Calculated properties

crystal & space group & functional & remark & result \\
\hline
Ca6Co3ScO12 & C2 & r2SCAN+U & has imaginary modes & minimum phonon frequency (negative if imaginary) -105 cm⁻¹; high-frequency edge of the phonon DOS 658 cm⁻¹; maximum ωLO(Γ) 654 cm⁻¹ \\
NiSeO2 & Pm & r2SCAN+U & has imaginary modes & minimum phonon frequency (negative if imaginary) -94 cm⁻¹ \\